{"compound": "Al2 As1 In1 P2", "space_group": "P3m1", "method": "HSEsol", "theoretical E_g (direct) [eV]": 1.855}
{"compound": "B2 YMg", "method": "LDA", "mean density of states in a window of roughly ±0.2 eV centred on E_F [states/eV per atom]": 1.223, "average v_F [10⁵ m/s]": 2.899}